We ran derived from a search for surface states (r2SCAN) on orthorhombic ordered Sn0.25Ge0.75O2 (Immm, #71) (remark: may differ on a face or cut of like energy) and found that its share of the crystal's semilocal gap that the face keeps is 78 %.